DFT results

monoclinic tungsten mononitride (C2/m, no. 12)
functional: DFT (PBE)
remark: doubtful: it includes the strain energy of another functional's geometry
total energy with respect to the NiAs structure type: 79.46 meV per atom

delta1-molybdenum mononitride
functional: PET-OMAD-S (machine-learned potential)
remark: doubtful: it includes the strain energy of another functional's geometry
total energy with respect to the NiAs structure type: 90.36 meV per atom

wurtzite GaAs (P63mc)
functional: PET-MAD-S 1.6 (machine-learned potential)
total energy with respect to the NiAs structure type: -438.5 meV per atom

TcN (F-43m)
functional: DFT (PBEsol)
remark: doubtful: it includes the strain energy of another functional's geometry
total energy with respect to the NiAs structure type: 70.65 meV per atom